r2SCAN gives the (010) surface of LiO3 [Imm2] (12.4 Å film) a computed band gap of 0.00 eV. PBEsol+DMFT predicts that a (100)-oriented surface of Au1 Ni2 Zn1 [#59] (8.5 Å slab) has a largest long-lived d-shell local moment in the paramagnetic state of 0.341 μB and a largest instantaneous d-shell magnetic moment of 0.989 μB. HSEsol predicts that a (010)-oriented surface of N2 Te3 Y4 [#12] (6.1 Å slab) has a computed Eg (direct) of 1.225 eV. r2SCAN gives the Si(Ga) defect in Ga1 La1 Mg1 Pd2 [#119] (substitution level 1/5) a substitution energy of 0.11 eV.